First-principles data

- AlB2N3 (#115), pressure: 1.5 GPa: PBEsol minimum optical phonon frequency ω_min at the Γ point (imaginary modes negative) 188.3 1/cm
- Heusler TiCu2Al, uniaxial [110] strain of +3%: PET-OMat-S (machine-learned potential) minimum optical phonon frequency ω_min at the Γ point (imaginary modes negative) 129.4 1/cm
- SrLa2S2F4 (#139), biaxially strained by +1% in the (001) plane: PET-MAD-S 1.6 (machine-learned potential) minimum optical phonon frequency ω_min at the Γ point (imaginary modes negative) 68.41 1/cm
- LaHI2 (#194): rVV10 minimum optical phonon frequency ω_min at the Γ point (imaginary modes negative) 18.78 1/cm